Calculated properties

[PBEsol] Ti3Ni2Ga3 (P-62m): heat of formation = -0.5 eV atom⁻¹
[HSE06] Sc2FeCo3 (R-3m, No. 166) (remark: doubtful: it includes the strain energy of another functional's geometry): heat of formation = -0.2 eV atom⁻¹